Simulation summary

| Formula | Space group | System | Method | V/N [Å³/atom] |
|---|---|---|---|---|
| ScInAl2N4 | P-4m2 | +1.2% biaxial strain in the (100) plane | rSCAN | 12.8 |